Simulation summary

Formula, Symmetry, System, Theory, Remark, Surface energy per unit area [J m⁻²]
BaAuSbTe3, P2_1/m, "(010) face, d_slab = 6.7 Å", GGA-PBEsol, -, 0.40
MgInBr3, Pnma, "(010) surface, 7.8 Å film", GGA-PBEsol, -, 0.20
HfMoO4, Cmmm, "(100) face, d_slab = 10.0 Å", r²SCAN, -, 1.28
Ba2O, P4/nmm, "(100) face, d_slab = 12.6 Å", DFT-LDA, doubtful: it includes the strain energy of another functional's geometry, 0.34
CaMgAgGa, F-43m, "(110) face, d_slab = 4.9 Å", PET-OMAD-S (machine-learned potential), -, 0.58
Nb2Co3Al, P6_3/mmc, "(10-10) face, d_slab = 8.4 Å", HSE, doubtful: it includes the strain energy of another functional's geometry, 2.77
sodium nickel oxide, P2_1/c, "(010) face, d_slab = 6.0 Å", HSE, doubtful: it includes the strain energy of another functional's geometry, 1.19
TaRuFeAl, F-43m, "(110) surface, 17.0 Å film", GGA-PBEsol, -, 2.98
LaAuO, R-3m, "(11-20) face, d_slab = 10.1 Å", r²SCAN, -, 0.74
B5P2AsSb2, C2, "(100) face, d_slab = 15.3 Å", HISS, doubtful: it includes the strain energy of another functional's geometry, 2.19
YAgAl4Ge2, R-3m, "(11-20) face, d_slab = 8.4 Å", HISS, doubtful: it includes the strain energy of another functional's geometry, 1.11
Sr2CaBN3, P4/mmm, "(110) surface, 7.8 Å film", r²SCAN, -, 0.57
Ca3VN3, Cmcm, "(001) face, d_slab = 7.5 Å", HSE, -, 0.96
MoPt4, I4/mmm, "(110) surface, 5.8 Å film", r²SCAN+SOC, -, 2.42
V5W4Cr, P4/mmm, "(110) surface, 6.4 Å film", r²SCAN, -, 3.20
chromium tetraphosphide, C2/c, "(001) face, d_slab = 5.3 Å", HSE, doubtful: it includes the strain energy of another functional's geometry, 1.22
CaMgAuAl, C2/m, "(110) surface, 8.1 Å film", r²SCAN, -, 1.10
sodium copper trifluoride, Pnma, "(001) face, d_slab = 5.4 Å", r²SCAN+D4, -, 0.44
TaNiP, Pnma, "(010) face, d_slab = 3.6 Å", GGA-PBEsol, -, 2.37
CoAgCu2, R3m, "(11-20) face, d_slab = 7.8 Å", EAM (force field), -, 1.43
Sc3As2Se, Immm, "(100) face, d_slab = 7.6 Å", optB88-vdW, doubtful: it includes the strain energy of another functional's geometry, 1.41
Fe2CoNi3, Cmmm, "(010) face, d_slab = 10.4 Å", EAM (force field), -, 1.78
Cs3VO2S2, Imm2, "(100) face, d_slab = 16.3 Å", GGA-PBEsol, "doubtful: the cells may differ in a second way, such as a distortion that only some of them made, so their differences needn't come from the stated change", 0.07
Cu7Zn2Ga2, Imm2, "(010) face, d_slab = 10.8 Å", HSE, doubtful: it includes the strain energy of another functional's geometry, 1.20
silver gallium telluride, P2_1/c, "(010) face, d_slab = 12.2 Å", PET-OMat-S+D3(BJ) (machine-learned potential), -, 0.37
YScSb, P4/nmm, "(100) face, d_slab = 4.3 Å", MACE-MPA-0 (machine-learned potential), -, 1.01
Cs2AuH5, I4mm, "(100) face, d_slab = 9.3 Å", r²SCAN, -, 0.16
Fe5Co4Ni, P4/m, "(110) surface, 8.8 Å film", r²SCAN+rVV10, doubtful: it includes the strain energy of another functional's geometry, 3.20
InBiO4, Cmmm, "(010) face, d_slab = 10.6 Å", DFT-LDA, doubtful: it includes the strain energy of another functional's geometry, 0.83
Mg6Si2N, Fm-3m, "(111) face, d_slab = 19.5 Å", r²SCAN, -, 0.77
ZnMoN2, P6_3mc, "(11-20) face, d_slab = 4.3 Å", PET-OMat-S (machine-learned potential), -, 1.76
TaPtCuZn, F-43m, "(110) surface, 17.4 Å film", OFR2, doubtful: it includes the strain energy of another functional's geometry, 2.02